Within r2SCAN meta-GGA, a (014)-oriented surface of orthorhombic NbSmN2 (Pnma, No. 62) is found to have a surface energy per unit area of 1.84 J m⁻².

A (110)-oriented surface of orthorhombic Cd2MgSe2S (Cmc2_1, No. 36) was studied in r2SCAN+rVV10, where its surface energy per unit area equals 0.51 J m⁻².

A (301)-oriented surface of tetragonal Al47CrSc16 (I4/mmm, No. 139) was studied in r2SCAN meta-GGA, where its surface energy per unit area equals 1.55 J m⁻².

A (021)-oriented surface of monoclinic Rb3S2H (P2_1/c, No. 14) was studied in r2SCAN+rVV10 (remark: perhaps lowered by a distortion), where its surface energy per unit area equals 0.31 J m⁻².

Within r2SCAN meta-GGA, a (130)-oriented surface of monoclinic Au2CaSi (P2_1/c, No. 14) is found to have a surface energy per unit area of 0.83 J m⁻².

The (0001) surface of Mo2Te3Se (P3m1) was studied in r2SCAN+rVV10, where its surface energy per unit area equals 0.20 J m⁻².

A (112)-oriented surface of orthorhombic AlSc3C4 (Immm, No. 71) was studied in r2SCAN meta-GGA, where its surface energy per unit area equals 1.55 J m⁻².

The (001) surface of Ge8Se7S (P-1) was studied in r2SCAN+D4, where its surface energy per unit area equals 0.22 J m⁻².

Within r2SCAN meta-GGA, a (010)-oriented surface of monoclinic Ta5HfC5 (C2/m, No. 12) is found to have a surface energy per unit area of 1.92 J m⁻².

A (001)-oriented surface of orthorhombic HfScGe4 (Amm2, No. 38) was studied in r2SCAN meta-GGA, where its surface energy per unit area equals 1.43 J m⁻².

Within r2SCAN+rVV10, a (10-10)-oriented surface of hexagonal Cu3Pt2Lu (P6/mmm, No. 191) is found to have a surface energy per unit area of 2.01 J m⁻².

Within r2SCAN meta-GGA, the (331) surface of ZrNbTc2 (Fm-3m) is found to have a surface energy per unit area of 2.80 J m⁻².

A (100)-oriented surface of triclinic Al7Gd8SiO24 (P-1, No. 2) was studied in r2SCAN meta-GGA, where its surface energy per unit area equals 1.51 J m⁻².

A (201)-oriented surface of tetragonal InRh2Y2 (P4/mbm, No. 127) was studied in r2SCAN meta-GGA, where its surface energy per unit area equals 1.13 J m⁻².

Within r2SCAN+rVV10, the (100) surface of CuAl5O8 (F-43m) is found to have a surface energy per unit area of 1.21 J m⁻².

A (0001)-oriented surface of rhombohedral Ag4RbSb2 (R-3m, No. 166) was studied in r2SCAN meta-GGA, where its surface energy per unit area equals 0.35 J m⁻².

Within r2SCAN meta-GGA, the (010) surface of Pb4TiO6 (Cc) is found to have a surface energy per unit area of 0.36 J m⁻².

A (33-2)-oriented surface of monoclinic Cd11Hg12BaO24 (C2/m, No. 12) was studied in r2SCAN meta-GGA, where its surface energy per unit area equals 0.38 J m⁻².

A (10-10)-oriented surface of rhombohedral Cu17Y2 (R-3m, No. 166) was studied in r2SCAN meta-GGA, where its surface energy per unit area equals 1.59 J m⁻².

A (110)-oriented surface of cubic InRu4Hf3 (Im-3m, No. 229) was studied in r2SCAN meta-GGA, where its surface energy per unit area equals 2.37 J m⁻².

Within r2SCAN meta-GGA, a (100)-oriented surface of monoclinic Al4Ta11 (P2/m, No. 10) is found to have a surface energy per unit area of 2.61 J m⁻².

Within r2SCAN meta-GGA, a (001)-oriented surface of tetragonal TlHf3 (I4/mmm, No. 139) is found to have a surface energy per unit area of 1.73 J m⁻².

Within r2SCAN+rVV10, a (11-2)-oriented surface of monoclinic CdCu2SiTe3Se (Cm, No. 8) is found to have a surface energy per unit area of 0.53 J m⁻².

The (210) surface of WZn3 (Pm-3m) was studied in r2SCAN meta-GGA, where its surface energy per unit area equals 2.25 J m⁻².